DFT results

With HSE06, we obtain for the (102) surface of Zn₂TeSe (I4̄2d) (Zn-terminated, with Zn₂Te₂Se₂ beneath, from the bulk band edges) an ionization energy of 5.88 eV. With r²SCAN, we obtain for the (010) surface of HgZn₂S₃ (Fdd2) (HgZnS₂-terminated, with S beneath) a Hg surface-atom displacement along the outward normal, referenced to the slab center of -0.36 Å and a Zn surface-atom displacement along the outward normal, referenced to the slab center of -0.54 Å.